First-principles data

Compound  System  Functional  Remark  Result
In dangling bond with two P and one O back bonds near the interface between HfO2 and In-terminated InP(001)  1.0 Å into the InP from interface 2, the lower cation-terminated (001) face of InP against HfO2, Fermi level at the VBM of InP, against H2 molecules  HSE06  one site in one model; the carrier is trapped on other atoms nearby; a charge may be bound only by the small cell; not checked against measurements  defect formation energy at charge 0, measured from the H-passivated configuration of the site 0.13 eV
an N dangling bond (backed by two Si and one Ga) near the interface of Si3N4 on the polar faces of GaN  1.3 Å into the amorphous Si3N4 from interface 1, the Ga face, (0001), of GaN against Si3N4, Fermi level at the VBM of GaN, against H2 molecules  HISS  one site in one model; the carrier is trapped on other atoms nearby; not checked against measurements  defect formation energy at charge 0, measured from the H-passivated configuration of the site 2.31 eV
Ge dangling bond back-bonded to three O atoms near the GeO2/Ge(110) interface  a-GeO2, 2.0 Å from interface 2, EF at Ge VBM, chemical potential from the H2 molecule  r2SCAN  one site in one model; not checked against measurements  defect formation energy at charge +1, measured from the H-passivated configuration of the site 1.38 eV; defect formation energy at charge 0, measured from the H-passivated configuration of the site 1.07 eV; defect formation energy at charge -1, measured from the H-passivated configuration of the site 1.39 eV